Relaxed structures from a DFT study of As on Si's site at the Si core of the basal 90° Shockley partial in SiC (P63mc)

They can include metastable forms and reference structures, such as a clean host or a free molecule. Learned potentials proposed many of the starting structures, and made any amorphous part.

The defect in the dipole's cell (AsC448Si447, charge +1), relaxed in r2SCAN:
896
Lattice="19.5304 -20.1947 -1.4829 17.7455 20.1947 1.5496 0 0 12.3107" pbc="T T T"
C 7.012 -2.979 -0.084
Si 5.335 -2.253 -0.104
C 19.104 -17.97 -0.037
Si 20.904 -17.345 -0.037
C 20.984 -15.451 -0.012
C 15.689 -15.424 -0.016
Si 17.465 -14.8 -0.01
Si 22.777 -14.827 -0.005
C 17.499 -12.908 0.012
C 22.815 -12.922 0.022
Si 15.737 -12.275 0.013
Si 21.042 -12.287 0.02
Si 26.389 -12.317 0.046
C 10.429 -10.415 0.024
C 15.736 -10.396 0.033
C 21.052 -10.391 0.04
Si 13.963 -9.778 0.033
Si 19.271 -9.76 0.041
Si 24.618 -9.751 0.049
C 8.648 -7.951 0.005
Si 10.42 -7.356 0.038
C 31.816 -5.32 0.025
Si 6.935 -4.852 -0.033
Si 28.175 -4.61 0.028
C 33.74 -2.814 -0.009
C 28.157 -2.612 -0.032
Si 31.991 -2.142 -0.049
C 26.399 -10.397 0.052
C 13.941 -7.9 0.052
C 19.25 -7.863 0.061
C 24.615 -7.831 0.065
C 29.974 -7.826 0.051
Si 15.695 -7.258 0.061
Si 21.02 -7.232 0.067
Si 26.396 -7.186 0.065
C 10.412 -5.507 0.062
C 15.644 -5.375 0.086
C 20.967 -5.339 0.089
C 26.381 -5.258 0.08
Si 12.139 -4.818 0.085
Si 17.39 -4.727 0.091
Si 22.734 -4.694 0.095
C 12.084 -2.933 0.133
C 17.276 -2.835 0.116
C 22.618 -2.8 0.125
Si 15.479 -2.218 0.125
Si 20.786 -2.186 0.12
Si 26.186 -2.065 0.132
C 20.574 -0.303 0.139
Si 18.765 0.324 0.13
Si 10.32 -2.407 0.156
C 15.254 -0.333 0.153
Si 13.426 0.279 0.198
Si 24.037 0.375 0.196
C 25.838 -0.216 0.3
C 9.897 -0.573 0.452
C 8.31 -0.558 1.101
C 29.62 -0.151 1.301
C 4.438 -2.876 1.447
Si 7.891 -2.391 1.442
Si 2.716 -2.214 1.45
C 2.932 -0.318 1.41
Si 4.761 0.293 1.364
Si 31.439 0.397 1.425
C 4.939 2.184 1.429
Si 6.779 2.767 1.438
Si 18.249 -17.331 1.505
C 23.657 -15.471 1.53
C 18.329 -15.441 1.526
Si 14.835 -14.774 1.527
Si 20.112 -14.812 1.531
C 14.857 -12.894 1.549
Si 7.767 -7.349 1.538
C 7.78 -5.494 1.521
C 31.037 -2.773 1.526
Si 34.678 -2.184 1.523
As 29.21 -2.049 1.506
C 34.882 -0.291 1.487
Si 36.69 0.335 1.498
C 31.587 2.276 1.497
Si 33.366 2.886 1.51
Si 28.163 3.027 1.524
C 6.82 4.676 1.494
C 28.178 4.87 1.54
Si 29.948 5.454 1.538
Si 10.43 10.433 1.543
C 15.801 12.309 1.529
C 21.1 12.283 1.534
Si 17.587 12.93 1.527
Si 22.872 12.887 1.535
Si 12.245 12.966 1.526
C 17.646 14.824 1.505
C 22.909 14.764 1.511
Si 14.106 15.48 1.501
Si 19.438 15.451 1.5
C 19.556 17.349 1.468
Si 17.815 17.996 1.468
C 20.151 -12.913 1.554
C 25.488 -12.946 1.577
Si 13.092 -12.27 1.55
Si 18.383 -12.282 1.555
Si 23.712 -12.297 1.567
C 13.088 -10.405 1.568
C 18.388 -10.394 1.575
C 23.725 -10.39 1.584
Si 11.313 -9.805 1.566
Si 16.613 -9.764 1.576
Si 21.941 -9.756 1.583
Si 27.291 -9.752 1.594
C 11.302 -7.944 1.577
C 16.588 -7.875 1.596
C 21.927 -7.851 1.602
C 27.296 -7.819 1.602
Si 13.053 -7.297 1.593
Si 18.35 -7.243 1.603
Si 23.704 -7.213 1.607
Si 29.08 -7.184 1.59
C 13.019 -5.424 1.62
C 18.294 -5.355 1.626
C 23.665 -5.311 1.628
C 29.093 -5.232 1.577
Si 9.542 -4.917 1.602
Si 14.751 -4.752 1.629
Si 20.051 -4.714 1.632
Si 25.441 -4.65 1.632
Si 30.933 -4.69 1.562
C 10.51 2.085 1.648
C 21.247 2.23 1.647
C 26.43 2.39 1.638
Si 12.304 2.768 1.647
Si 17.699 2.838 1.641
Si 22.982 2.88 1.646
C 12.237 4.672 1.604
C 17.614 4.726 1.612
C 22.92 4.762 1.611
Si 8.627 5.286 1.561
Si 14.02 5.33 1.604
Si 19.378 5.366 1.607
Si 24.661 5.434 1.596
C 8.636 7.219 1.555
C 13.992 7.239 1.579
C 19.339 7.258 1.583
C 24.643 7.302 1.577
C 29.954 7.32 1.558
Si 12.204 7.862 1.57
Si 17.558 7.879 1.579
Si 22.868 7.896 1.579
Si 28.179 7.924 1.562
C 12.207 9.778 1.55
C 17.551 9.771 1.557
C 22.856 9.767 1.562
Si 15.777 10.405 1.551
Si 21.089 10.397 1.556
Si 26.397 10.382 1.566
C 9.558 -3.087 1.667
C 14.651 -2.859 1.662
C 19.932 -2.821 1.656
C 25.346 -2.747 1.67
Si 12.867 -2.26 1.682
Si 18.122 -2.201 1.656
Si 23.471 -2.154 1.67
C 17.918 -0.316 1.67
C 23.215 -0.278 1.721
Si 16.104 0.309 1.683
Si 21.411 0.341 1.682
C 15.937 2.202 1.65
C 12.577 -0.377 1.764
Si 10.705 0.185 1.892
Si 26.613 0.549 1.885
Si 7.494 0.207 2.747
Si 28.82 0.573 2.83
C 5.621 -0.36 2.875
C 19.105 -17.97 3.041
Si 20.904 -17.345 3.041
Si 6.935 -4.852 3.045
C 7.012 -2.979 2.994
Si 5.335 -2.253 2.974
C 32.241 -0.262 2.979
Si 2.077 0.321 2.957
Si 34.047 0.353 3.022
C 7.686 2.105 2.967
C 2.242 2.213 2.98
C 34.207 2.24 3.047
C 29.008 2.404 3.043
Si 4.058 2.826 2.975
Si 30.77 2.95 3.046
Si 5.931 5.331 3.034
C 14.978 14.84 3.044
C 20.29 14.807 3.044
Si 22.072 15.422 3.041
Si 16.784 15.464 3.04
C 16.897 17.363 3.013
C 20.984 -15.451 3.066
C 15.689 -15.424 3.062
Si 17.464 -14.8 3.068
Si 22.777 -14.827 3.073
C 17.499 -12.908 3.09
C 22.815 -12.922 3.1
Si 15.737 -12.275 3.091
Si 21.042 -12.287 3.098
Si 26.389 -12.317 3.123
C 10.429 -10.415 3.101
C 15.736 -10.396 3.11
C 21.052 -10.391 3.118
C 26.399 -10.397 3.13
Si 13.963 -9.778 3.111
Si 19.271 -9.76 3.118
Si 24.618 -9.751 3.127
C 8.648 -7.951 3.083
C 13.941 -7.9 3.129
C 19.25 -7.864 3.138
C 24.614 -7.832 3.143
C 29.974 -7.826 3.13
Si 10.42 -7.356 3.115
Si 15.695 -7.258 3.138
Si 21.02 -7.232 3.144
Si 26.396 -7.186 3.145
C 10.412 -5.507 3.139
C 31.815 -5.319 3.106
Si 28.175 -4.611 3.124
C 33.74 -2.814 3.068
C 28.154 -2.617 3.124
Si 31.991 -2.142 3.078
Si 9.545 2.692 3.139
C 9.528 4.626 3.118
C 14.935 4.71 3.149
C 25.545 4.833 3.135
C 30.813 4.818 3.071
Si 11.32 5.295 3.133
Si 16.709 5.353 3.145
Si 22.028 5.383 3.146
Si 27.299 5.47 3.09
C 11.311 7.22 3.111
C 16.671 7.252 3.121
C 21.996 7.268 3.122
C 27.295 7.328 3.099
Si 9.531 7.862 3.095
Si 14.885 7.871 3.115
Si 20.219 7.884 3.119
Si 25.519 7.915 3.112
C 9.537 9.788 3.083
C 14.883 9.772 3.093
C 20.207 9.767 3.098
C 25.511 9.774 3.106
Si 13.106 10.413 3.087
Si 18.439 10.403 3.092
Si 23.738 10.387 3.098
C 13.128 12.327 3.069
C 18.458 12.299 3.07
C 23.739 12.259 3.079
Si 14.923 12.941 3.065
Si 20.236 12.918 3.068
C 15.644 -5.375 3.164
C 20.967 -5.339 3.166
C 26.381 -5.259 3.16
Si 12.139 -4.818 3.163
Si 17.39 -4.727 3.169
Si 22.734 -4.694 3.174
C 12.084 -2.933 3.211
C 17.276 -2.835 3.194
C 22.617 -2.8 3.205
Si 10.32 -2.407 3.234
Si 15.479 -2.218 3.203
Si 20.786 -2.186 3.198
Si 26.186 -2.064 3.215
C 15.254 -0.333 3.231
C 20.574 -0.303 3.217
Si 18.765 0.324 3.208
C 13.245 2.171 3.199
C 18.604 2.215 3.184
C 23.865 2.262 3.191
Si 15.018 2.818 3.184
Si 20.354 2.853 3.18
Si 25.566 2.974 3.176
C 20.275 4.738 3.151
Si 13.426 0.279 3.276
Si 24.035 0.375 3.274
C 25.833 -0.216 3.379
C 9.897 -0.573 3.53
C 8.31 -0.558 4.178
C 29.626 -0.194 4.379
Si 4.761 0.293 4.442
C 4.438 -2.876 4.525
Si 7.891 -2.391 4.519
Si 2.716 -2.214 4.527
C 2.932 -0.318 4.488
Si 31.417 0.394 4.506
C 4.939 2.184 4.506
Si 6.779 2.767 4.515
C 19.556 17.349 4.546
Si 17.815 17.996 4.546
C 18.008 19.891 4.519
Si 18.248 -17.331 4.583
C 23.657 -15.471 4.608
C 18.329 -15.441 4.603
Si 14.834 -14.774 4.605
Si 20.112 -14.812 4.608
C 14.857 -12.894 4.626
C 20.151 -12.913 4.632
Si 13.092 -12.27 4.628
Si 18.383 -12.282 4.633
Si 23.712 -12.297 4.645
C 13.088 -10.405 4.645
Si 11.313 -9.805 4.643
Si 7.767 -7.349 4.616
C 7.78 -5.494 4.599
Si 30.927 -4.665 4.643
C 31.001 -2.759 4.607
Si 34.678 -2.185 4.604
Si 29.222 -2.044 4.607
C 34.882 -0.292 4.565
Si 36.689 0.334 4.576
C 31.587 2.276 4.575
Si 33.364 2.885 4.589
Si 28.162 3.029 4.607
C 6.82 4.676 4.571
C 28.178 4.872 4.618
Si 8.627 5.286 4.639
Si 29.949 5.455 4.616
C 8.636 7.219 4.633
C 29.954 7.321 4.636
Si 12.204 7.861 4.648
Si 28.179 7.924 4.64
C 12.207 9.778 4.628
C 17.551 9.771 4.635
C 22.856 9.767 4.64
Si 10.43 10.433 4.622
Si 15.777 10.405 4.629
Si 21.089 10.397 4.634
Si 26.397 10.382 4.643
C 15.801 12.309 4.607
C 21.1 12.283 4.611
Si 17.587 12.93 4.605
Si 22.872 12.887 4.612
Si 12.245 12.966 4.607
C 17.646 14.824 4.582
C 22.909 14.764 4.588
Si 14.106 15.48 4.58
Si 19.438 15.451 4.578
C 25.488 -12.945 4.655
C 18.388 -10.394 4.653
C 23.725 -10.39 4.662
Si 16.613 -9.764 4.654
Si 21.941 -9.756 4.661
Si 27.291 -9.752 4.673
C 11.302 -7.944 4.655
C 16.588 -7.875 4.674
C 21.927 -7.851 4.68
C 27.296 -7.82 4.68
Si 13.053 -7.297 4.67
Si 18.35 -7.243 4.681
Si 23.704 -7.212 4.686
Si 29.08 -7.181 4.67
C 13.019 -5.424 4.697
C 18.294 -5.355 4.703
C 23.664 -5.311 4.706
C 29.094 -5.24 4.658
Si 9.543 -4.917 4.68
Si 14.751 -4.752 4.707
Si 20.051 -4.714 4.71
Si 25.44 -4.65 4.712
C 9.558 -3.087 4.744
C 14.651 -2.859 4.74
C 19.932 -2.821 4.734
C 25.348 -2.748 4.75
Si 18.122 -2.201 4.734
Si 23.476 -2.155 4.749
C 17.918 -0.316 4.748
C 10.51 2.085 4.726
C 15.937 2.202 4.728
C 21.247 2.23 4.724
C 26.429 2.391 4.716
Si 12.304 2.768 4.725
Si 17.699 2.838 4.718
Si 22.983 2.88 4.724
C 12.237 4.672 4.682
C 17.614 4.726 4.689
C 22.92 4.761 4.688
Si 14.02 5.33 4.681
Si 19.378 5.366 4.685
Si 24.662 5.434 4.674
C 13.992 7.239 4.657
C 19.339 7.258 4.661
C 24.643 7.302 4.655
Si 17.558 7.879 4.656
Si 22.868 7.896 4.657
Si 12.867 -2.26 4.759
C 12.577 -0.377 4.841
C 23.215 -0.278 4.799
Si 16.104 0.309 4.761
Si 21.412 0.34 4.761
Si 10.705 0.185 4.97
Si 26.618 0.548 4.961
Si 7.494 0.207 5.825
Si 28.831 0.553 5.884
C 5.621 -0.36 5.952
Si 2.077 0.321 6.035
C 7.686 2.105 6.045
C 19.104 -17.97 6.119
Si 20.904 -17.345 6.119
C 20.984 -15.451 6.143
C 15.689 -15.425 6.139
Si 17.464 -14.8 6.145
Si 6.936 -4.852 6.123
C 7.012 -2.979 6.071
C 33.738 -2.812 6.146
Si 5.335 -2.253 6.051
Si 31.976 -2.149 6.136
C 32.24 -0.263 6.054
Si 34.041 0.351 6.099
C 2.242 2.213 6.058
C 34.207 2.24 6.124
C 29.008 2.396 6.119
Si 4.058 2.826 6.053
Si 30.768 2.948 6.122
C 30.812 4.817 6.149
Si 5.931 5.331 6.112
C 13.128 12.328 6.148
C 18.458 12.299 6.147
Si 14.923 12.941 6.143
Si 20.236 12.918 6.146
C 14.977 14.84 6.123
C 20.29 14.807 6.122
Si 22.072 15.422 6.118
Si 16.783 15.464 6.118
C 16.898 17.362 6.091
Si 22.777 -14.827 6.151
C 17.499 -12.908 6.168
C 22.815 -12.922 6.178
Si 15.737 -12.275 6.169
Si 21.042 -12.287 6.176
Si 26.389 -12.317 6.201
C 10.429 -10.415 6.179
C 15.736 -10.396 6.188
C 21.052 -10.391 6.195
C 26.399 -10.397 6.208
Si 13.963 -9.778 6.188
Si 19.271 -9.76 6.196
Si 24.618 -9.75 6.205
C 8.648 -7.951 6.161
C 13.941 -7.9 6.207
C 19.25 -7.864 6.216
C 24.615 -7.831 6.221
C 29.974 -7.827 6.208
Si 10.42 -7.356 6.193
Si 15.695 -7.258 6.216
Si 21.02 -7.232 6.222
Si 26.397 -7.182 6.223
C 10.412 -5.507 6.217
C 15.644 -5.375 6.241
C 20.967 -5.339 6.244
C 26.383 -5.257 6.237
C 31.814 -5.318 6.182
Si 12.139 -4.818 6.24
Si 17.39 -4.727 6.247
Si 28.177 -4.582 6.195
C 28.169 -2.604 6.158
Si 9.545 2.692 6.217
C 9.528 4.626 6.196
C 14.935 4.71 6.227
C 20.275 4.738 6.229
C 25.545 4.833 6.213
Si 11.32 5.295 6.211
Si 16.709 5.353 6.223
Si 22.029 5.383 6.223
Si 27.299 5.47 6.169
C 11.31 7.22 6.188
C 16.671 7.252 6.198
C 21.996 7.268 6.199
C 27.295 7.328 6.177
Si 9.531 7.862 6.173
Si 14.885 7.871 6.192
Si 20.219 7.884 6.196
Si 25.519 7.915 6.19
C 9.537 9.788 6.161
C 14.882 9.772 6.171
C 20.207 9.767 6.176
C 25.511 9.774 6.183
Si 13.106 10.413 6.165
Si 18.439 10.403 6.17
Si 23.738 10.387 6.176
C 23.739 12.259 6.157
Si 22.734 -4.694 6.252
C 12.084 -2.933 6.288
C 17.276 -2.835 6.271
C 22.618 -2.8 6.282
Si 10.32 -2.407 6.312
Si 15.479 -2.218 6.281
Si 20.787 -2.186 6.276
Si 26.22 -2.073 6.29
C 15.254 -0.333 6.308
C 20.574 -0.303 6.295
Si 18.766 0.323 6.285
C 13.245 2.171 6.277
C 18.604 2.215 6.261
C 23.866 2.261 6.268
Si 15.018 2.818 6.262
Si 20.354 2.852 6.258
Si 25.566 2.974 6.253
Si 13.426 0.279 6.354
Si 24.042 0.372 6.351
C 25.841 -0.219 6.456
C 9.897 -0.573 6.608
C 8.31 -0.558 7.256
C 29.622 -0.195 7.454
Si 4.761 0.293 7.519
C 4.438 -2.876 7.603
Si 7.891 -2.391 7.597
Si 2.716 -2.214 7.605
C 2.932 -0.318 7.565
C 34.882 -0.292 7.642
Si 31.414 0.39 7.578
C 4.939 2.184 7.584
Si 6.779 2.767 7.593
C 6.82 4.676 7.649
C 19.556 17.349 7.623
Si 17.815 17.996 7.624
C 18.009 19.891 7.597
Si 18.248 -17.331 7.66
C 23.657 -15.471 7.686
C 18.329 -15.441 7.681
Si 14.834 -14.775 7.682
Si 20.112 -14.812 7.686
C 14.857 -12.894 7.704
C 20.151 -12.913 7.71
C 25.488 -12.946 7.732
Si 13.092 -12.27 7.706
Si 18.383 -12.282 7.71
Si 23.712 -12.296 7.722
C 13.088 -10.405 7.723
C 18.388 -10.394 7.73
C 23.725 -10.39 7.739
Si 11.313 -9.805 7.721
Si 16.613 -9.764 7.731
Si 21.941 -9.756 7.739
Si 27.291 -9.751 7.75
C 11.302 -7.944 7.732
Si 7.767 -7.349 7.693
Si 13.053 -7.297 7.748
Si 29.08 -7.176 7.745
C 7.78 -5.494 7.676
C 29.094 -5.237 7.732
Si 30.926 -4.663 7.718
C 31 -2.759 7.684
Si 34.676 -2.185 7.679
Si 29.212 -2.05 7.654
Si 36.688 0.334 7.654
C 31.587 2.275 7.652
Si 33.363 2.884 7.665
Si 28.164 3.025 7.68
C 28.178 4.87 7.695
Si 8.627 5.286 7.716
Si 29.948 5.454 7.693
C 8.636 7.219 7.71
C 13.992 7.239 7.734
C 19.339 7.258 7.739
C 24.643 7.302 7.733
C 29.954 7.321 7.714
Si 12.204 7.862 7.725
Si 17.558 7.879 7.734
Si 22.868 7.896 7.734
Si 28.18 7.924 7.718
C 12.207 9.777 7.706
C 17.551 9.771 7.712
C 22.856 9.767 7.718
Si 10.43 10.434 7.7
Si 15.777 10.406 7.706
Si 21.089 10.397 7.711
Si 26.397 10.382 7.721
C 15.801 12.309 7.685
C 21.1 12.283 7.689
Si 17.587 12.93 7.682
Si 22.872 12.887 7.69
Si 12.244 12.97 7.684
C 17.646 14.824 7.66
C 22.909 14.764 7.666
Si 14.103 15.483 7.658
Si 19.438 15.451 7.655
C 16.588 -7.875 7.752
C 21.927 -7.851 7.758
C 27.296 -7.819 7.757
Si 18.351 -7.243 7.758
Si 23.705 -7.212 7.763
C 13.019 -5.424 7.775
C 18.294 -5.355 7.781
C 23.665 -5.311 7.783
Si 9.542 -4.917 7.757
Si 14.751 -4.752 7.785
Si 20.051 -4.714 7.787
Si 25.442 -4.648 7.786
C 9.558 -3.087 7.822
C 14.651 -2.859 7.817
C 19.932 -2.821 7.812
C 25.35 -2.746 7.824
Si 12.867 -2.26 7.837
Si 18.122 -2.201 7.812
Si 23.481 -2.156 7.825
C 17.918 -0.316 7.826
Si 16.104 0.309 7.838
Si 21.414 0.34 7.838
C 10.51 2.085 7.804
C 15.937 2.202 7.806
C 21.248 2.23 7.802
C 26.43 2.39 7.793
Si 12.303 2.768 7.803
Si 17.699 2.838 7.796
Si 22.983 2.879 7.801
C 12.237 4.672 7.76
C 17.614 4.726 7.767
C 22.92 4.761 7.766
Si 14.02 5.33 7.759
Si 19.378 5.366 7.763
Si 24.662 5.434 7.751
C 12.577 -0.377 7.919
C 23.217 -0.279 7.876
Si 10.705 0.185 8.047
Si 26.619 0.547 8.037
Si 7.494 0.207 8.902
C 5.621 -0.36 9.03
Si 28.83 0.553 8.953
C 7.012 -2.979 9.149
Si 5.335 -2.253 9.129
C 32.24 -0.262 9.13
Si 2.077 0.321 9.113
C 7.686 2.105 9.123
C 2.242 2.213 9.136
Si 4.058 2.826 9.131
C 19.104 -17.97 9.196
Si 20.904 -17.345 9.196
C 20.984 -15.451 9.221
C 15.689 -15.424 9.217
Si 17.464 -14.8 9.223
Si 22.777 -14.827 9.228
C 17.499 -12.908 9.245
Si 15.737 -12.275 9.246
C 8.648 -7.951 9.238
Si 6.935 -4.852 9.2
C 33.739 -2.812 9.224
C 28.168 -2.604 9.233
Si 31.976 -2.148 9.202
Si 34.041 0.352 9.174
C 34.207 2.24 9.201
C 29.008 2.395 9.196
Si 30.768 2.947 9.197
C 30.812 4.817 9.226
Si 5.931 5.331 9.189
Si 27.299 5.469 9.245
C 9.537 9.788 9.239
C 14.882 9.772 9.248
Si 13.106 10.414 9.242
Si 18.439 10.403 9.247
C 13.128 12.328 9.225
C 18.458 12.299 9.225
C 23.739 12.259 9.234
Si 14.922 12.942 9.22
Si 20.236 12.918 9.223
C 14.977 14.84 9.2
C 20.29 14.807 9.199
Si 22.072 15.422 9.196
Si 16.782 15.464 9.195
C 16.898 17.363 9.168
C 22.815 -12.921 9.255
Si 21.042 -12.287 9.253
Si 26.389 -12.317 9.279
C 10.429 -10.415 9.257
C 15.736 -10.396 9.266
C 21.052 -10.391 9.273
C 26.399 -10.397 9.285
Si 13.963 -9.778 9.266
Si 19.271 -9.76 9.274
Si 24.618 -9.75 9.282
C 13.941 -7.9 9.285
C 19.25 -7.863 9.294
C 24.615 -7.831 9.298
C 29.974 -7.827 9.284
Si 10.42 -7.356 9.271
Si 15.695 -7.258 9.294
Si 21.02 -7.232 9.3
Si 26.397 -7.182 9.299
C 10.412 -5.507 9.295
C 15.644 -5.375 9.319
C 20.967 -5.339 9.322
C 26.383 -5.257 9.314
C 31.814 -5.318 9.259
Si 12.139 -4.818 9.318
Si 17.39 -4.727 9.324
Si 22.734 -4.694 9.328
Si 28.177 -4.582 9.266
C 17.276 -2.835 9.349
C 18.604 2.215 9.339
C 23.865 2.261 9.346
Si 9.545 2.692 9.294
Si 15.018 2.818 9.339
Si 20.354 2.852 9.335
Si 25.566 2.974 9.329
C 9.528 4.626 9.274
C 14.935 4.71 9.304
C 20.275 4.738 9.306
C 25.545 4.833 9.291
Si 11.32 5.295 9.289
Si 16.709 5.353 9.3
Si 22.029 5.383 9.3
C 11.31 7.22 9.266
C 16.671 7.252 9.276
C 21.996 7.268 9.277
C 27.295 7.327 9.255
Si 9.531 7.863 9.25
Si 14.885 7.871 9.27
Si 20.219 7.884 9.274
Si 25.519 7.915 9.268
C 20.207 9.767 9.253
C 25.511 9.774 9.261
Si 23.738 10.387 9.254
C 12.084 -2.933 9.366
C 22.619 -2.8 9.359
Si 10.32 -2.407 9.389
Si 15.479 -2.218 9.358
Si 20.788 -2.186 9.353
Si 26.22 -2.073 9.363
C 15.254 -0.333 9.386
C 20.574 -0.303 9.372
Si 13.426 0.279 9.431
Si 18.766 0.323 9.363
Si 24.041 0.372 9.427
C 13.245 2.171 9.355
C 25.839 -0.22 9.532
C 9.897 -0.573 9.685
C 8.31 -0.558 10.334
C 29.625 -0.193 10.529
C 2.932 -0.318 10.643
Si 4.761 0.293 10.597
Si 18.249 -17.331 10.737
C 4.438 -2.876 10.68
Si 7.891 -2.391 10.675
Si 2.716 -2.214 10.682
Si 29.225 -2.044 10.703
C 34.882 -0.292 10.719
Si 36.689 0.334 10.731
Si 31.417 0.394 10.651
C 4.939 2.184 10.661
C 31.587 2.276 10.729
Si 6.779 2.767 10.671
Si 33.364 2.885 10.742
C 6.82 4.676 10.727
C 17.646 14.824 10.738
C 22.909 14.764 10.744
Si 14.103 15.483 10.734
Si 19.438 15.451 10.733
C 19.556 17.349 10.701
Si 17.815 17.996 10.701
C 18.009 19.891 10.674
C 23.657 -15.471 10.763
C 18.329 -15.441 10.759
Si 14.834 -14.775 10.759
Si 20.112 -14.812 10.764
C 14.857 -12.894 10.782
C 20.151 -12.913 10.787
C 25.488 -12.945 10.81
Si 13.092 -12.27 10.783
Si 18.383 -12.282 10.788
Si 23.712 -12.296 10.8
C 13.088 -10.405 10.801
C 18.388 -10.394 10.808
C 23.725 -10.39 10.817
Si 11.313 -9.805 10.799
Si 16.613 -9.764 10.809
Si 21.941 -9.756 10.816
Si 27.291 -9.752 10.827
C 11.302 -7.944 10.81
C 16.588 -7.875 10.829
C 21.927 -7.851 10.835
C 27.296 -7.82 10.834
Si 7.767 -7.35 10.771
Si 13.053 -7.297 10.826
Si 18.351 -7.243 10.836
Si 23.704 -7.212 10.84
Si 29.08 -7.181 10.82
C 7.78 -5.494 10.754
C 29.094 -5.24 10.807
Si 9.542 -4.917 10.835
Si 30.927 -4.666 10.793
C 31.002 -2.76 10.76
Si 34.678 -2.185 10.753
Si 28.163 3.026 10.755
C 12.237 4.672 10.837
C 17.614 4.726 10.845
C 22.92 4.761 10.844
C 28.179 4.87 10.774
Si 8.627 5.286 10.794
Si 14.02 5.33 10.837
Si 19.378 5.366 10.84
Si 24.662 5.434 10.829
Si 29.949 5.454 10.77
C 8.636 7.219 10.788
C 13.992 7.239 10.812
C 19.339 7.258 10.816
C 24.643 7.302 10.81
C 29.954 7.32 10.791
Si 12.204 7.862 10.803
Si 17.558 7.879 10.812
Si 22.868 7.896 10.812
Si 28.18 7.924 10.795
C 12.207 9.777 10.783
C 17.551 9.771 10.79
C 22.856 9.767 10.795
Si 10.43 10.434 10.776
Si 15.777 10.406 10.784
Si 21.089 10.397 10.789
Si 26.397 10.382 10.799
C 15.801 12.309 10.762
C 21.1 12.283 10.767
Si 17.587 12.93 10.76
Si 22.872 12.887 10.768
Si 12.244 12.97 10.76
C 13.019 -5.424 10.853
C 18.294 -5.355 10.859
C 23.664 -5.311 10.861
Si 14.751 -4.752 10.862
Si 20.051 -4.714 10.865
Si 25.441 -4.65 10.861
C 9.558 -3.087 10.9
C 14.651 -2.859 10.895
C 19.932 -2.821 10.889
C 25.35 -2.748 10.9
Si 12.867 -2.26 10.915
Si 18.122 -2.201 10.889
Si 23.477 -2.155 10.901
C 17.918 -0.316 10.903
Si 16.104 0.309 10.916
Si 21.413 0.34 10.915
C 10.51 2.085 10.881
C 15.937 2.202 10.883
C 21.248 2.23 10.88
C 26.429 2.391 10.871
Si 12.304 2.768 10.88
Si 17.699 2.838 10.873
Si 22.983 2.88 10.878
C 12.577 -0.377 10.997
C 23.217 -0.278 10.954
Si 10.705 0.185 11.125
Si 26.612 0.549 11.109
Si 7.494 0.207 11.98
Si 28.82 0.563 12.011
C 5.621 -0.36 12.108
C 32.24 -0.261 12.206
Si 2.077 0.321 12.19
C 7.686 2.105 12.2
C 2.242 2.213 12.213
Si 4.058 2.826 12.208
C 16.898 17.362 12.246
Si 34.046 0.353 12.251
C 34.207 2.24 12.279
C 29.009 2.395 12.275
Si 30.77 2.948 12.274
C 30.812 4.816 12.304
Si 5.931 5.331 12.267
Si 27.299 5.47 12.323
C 11.31 7.22 12.344
C 27.295 7.328 12.332
Si 9.531 7.862 12.328
Si 14.885 7.871 12.348
Si 25.519 7.915 12.345
C 9.537 9.788 12.316
C 14.882 9.772 12.326
C 20.207 9.767 12.331
C 25.511 9.774 12.339
Si 13.106 10.413 12.319
Si 18.439 10.403 12.325
Si 23.738 10.387 12.331
C 13.128 12.327 12.302
C 18.458 12.299 12.303
C 23.739 12.259 12.312
Si 14.923 12.941 12.298
Si 20.236 12.918 12.301
C 14.978 14.84 12.277
C 20.29 14.807 12.277
Si 22.072 15.422 12.274
Si 16.783 15.464 12.272
C 13.245 2.171 12.432
C 18.604 2.215 12.417
C 23.865 2.262 12.424
Si 9.545 2.692 12.372
Si 15.018 2.818 12.417
Si 20.354 2.853 12.413
Si 25.566 2.974 12.408
C 9.528 4.626 12.351
C 14.935 4.71 12.382
C 20.275 4.738 12.384
C 25.545 4.833 12.369
Si 11.32 5.295 12.366
Si 16.709 5.353 12.378
Si 22.028 5.383 12.378
C 16.671 7.252 12.354
C 21.995 7.268 12.355
Si 20.219 7.884 12.352
C 18.008 19.891 13.752
